DFT results

formula & space group & case & method & remark & result \\
\hline
potassium barium indium bromide KBa2InBr6 & R3 & - & hybrid DFT (HSE06) & - & formation energy from the elements -2.00 eV atom⁻¹ \\
V-Zn-Al-Ga compound V3Zn6Al2Ga & C2/m & -2.25% biaxial strain in the (001) plane & DFT (r2SCAN) & without LO-TO splitting & highest-frequency Γ mode without LO–TO splitting 391 cm-1 \\
tantalum sulfide Ta2S5 & C2/c & - & HLE16 & - & harmonic mean of the directional hole effective masses 0.604 m0 \\
Mn-Al compound Mn5Al2 & C2/m & at 6 GPa & CHGNet 0.3.0 (machine-learned potential) & without LO-TO splitting & highest-frequency Γ mode without LO–TO splitting 387 cm-1 \\